Calculated properties

AlCr(BO3)2 [R-3], temperature: 300, grain: 20
functional: Boltzmann equation in r²SCAN+U
mean fractional linewidth ⟨Γ/ω⟩ at T = 300 K from the r2SCAN+U phonon Boltzmann equation: 0.56 %
wave-like tunneling fraction of the lattice thermal conductivity at 300 K from the Boltzmann transport equation with r2SCAN+U: 0.78 %